DFT results

Task: estimate the PBEsol result for ZrCuHg2 (space group F-43m) (+1% biaxial strain in the (001) plane) (remark: doubtful).
Answer: mean in-plane stress σ_∥ (positive = tensile) 0.652 GPa

Task: estimate the LDA result for trigonal AlGaIn6N8 (space group P3m1) (ε_biax = +3% in the (0001) plane).
Answer: mean in-plane stress σ_∥ (positive = tensile) 8.244 GPa

Q: What does PBE give for tetragonal BiInCuZr (space group P4/nmm) (ε_biax = +1% in the (001) plane) (remark: doubtful)?
A: The mean in-plane stress σ_∥ (positive = tensile) is 1.191 GPa.

Task: estimate the PBE result for orthorhombic Ge2N2O (space group Cmc2_1) (ε_biax = +2% in the (100) plane).
Answer: mean in-plane stress σ_∥ (positive = tensile) 3.951 GPa

Q: What does PBEsol give for trigonal Sn4SiGe3 (space group P3m1) (ε_biax = +3% in the (0001) plane)?
A: The mean in-plane stress σ_∥ (positive = tensile) is 3.292 GPa.

Q: What does PBE give for monoclinic SnSi7Ge8 (space group Cm) (ε_biax = -2.4% in the (100) plane)?
A: The mean in-plane stress σ_∥ (positive = tensile) is -4.527 GPa.

Task: estimate the r²SCAN result for trigonal NbTaC (space group P-3m1) (ε_biax = -1.5% in the (11-20) plane).
Answer: mean in-plane stress σ_∥ (positive = tensile) -8.135 GPa

Q: What does PBE give for rhombohedral Ge3Si3N8 (space group R3) (under biaxial strain of +2.4% in the (10-10) plane, other dimensions fixed)?
A: The mean in-plane stress σ_∥ (positive = tensile) is 11.69 GPa.

Task: estimate the PBEsol result for rhombohedral GaBAs2 (space group R3m) (under biaxial strain of +3% in the (0001) plane, other dimensions fixed).
Answer: mean in-plane stress σ_∥ (positive = tensile) 5.633 GPa

Q: What does PBEsol give for trigonal Ge3Si (space group P3m1) (under biaxial strain of -2.25% in the (0001) plane, other dimensions fixed)?
A: The mean in-plane stress σ_∥ (positive = tensile) is -4.950 GPa.

Q: What does PBEsol give for monoclinic In5AuNi2Pd2 (space group Pm) (ε_biax = +1% in the (001) plane)?
A: The mean in-plane stress σ_∥ (positive = tensile) is 1.490 GPa.

Q: What does rev-vdW-DF2 give for monoclinic MoWO6 (space group Pm) (ε_biax = -2% in the (001) plane)?
A: The mean in-plane stress σ_∥ (positive = tensile) is -6.672 GPa.

Q: What does PBEsol give for tetragonal MoW3O12 (space group P4) (under biaxial strain of -3.6% in the (100) plane, other dimensions fixed)?
A: The mean in-plane stress σ_∥ (positive = tensile) is -10.23 GPa.

Q: What does r²SCAN give for orthorhombic In8CuAg3 (space group C222) (under biaxial strain of -4.5% in the (001) plane, other dimensions fixed)?
A: The mean in-plane stress σ_∥ (positive = tensile) is -9.952 GPa.

Task: estimate the PBEsol result for CuSe (space group Cmcm) (+1.6% biaxial strain in the (001) plane) (remark: doubtful).
Answer: mean in-plane stress σ_∥ (positive = tensile) 3.018 GPa

Q: What does LDA give for monoclinic Sn2Ge2SeSTe2 (space group Pm) (ε_biax = -3% in the (001) plane)?
A: The mean in-plane stress σ_∥ (positive = tensile) is -2.372 GPa.

Q: What does PBEsol give for tetragonal HfCdAs2O8 (space group I-4m2) (ε_biax = -2.4% in the (001) plane)?
A: The mean in-plane stress σ_∥ (positive = tensile) is -6.850 GPa.

Task: estimate the PBEsol result for tetragonal TiZrBa2O6 (space group P4/mmm) (ε_biax = -3% in the (001) plane).
Answer: mean in-plane stress σ_∥ (positive = tensile) -12.54 GPa

Task: estimate the LDA result for tetragonal MgKSb (space group P4/nmm) (ε_biax = -4.5% in the (001) plane).
Answer: mean in-plane stress σ_∥ (positive = tensile) -3.148 GPa

Q: What does rev-vdW-DF2 give for orthorhombic BiCuSeCl2 (space group Cmcm) (ε_biax = +0.8% in the (001) plane) (remark: doubtful)?
A: The mean in-plane stress σ_∥ (positive = tensile) is 0.490 GPa.

Q: What does PBEsol give for tetragonal In6ScLa (space group P4/mmm) (under biaxial strain of +3.6% in the (001) plane, other dimensions fixed)?
A: The mean in-plane stress σ_∥ (positive = tensile) is 4.345 GPa.

Q: What does PBEsol give for monoclinic Cu3NiPt2 (space group Cm) (ε_biax = -3% in the (001) plane)?
A: The mean in-plane stress σ_∥ (positive = tensile) is -13.20 GPa.

Q: What does PBE give for tetragonal Hf2GeSiO8 (space group I-4) (ε_biax = -1.5% in the (110) plane)?
A: The mean in-plane stress σ_∥ (positive = tensile) is -5.665 GPa.

Task: estimate the rev-vdW-DF2 result for hexagonal MoWTe4 (space group P-6m2) (under biaxial strain of +3% in the (0001) plane, other dimensions fixed).
Answer: mean in-plane stress σ_∥ (positive = tensile) 4.200 GPa